* YSc5Al3 [P63/mcm]: DFT-r2SCAN bulk modulus 69 GPa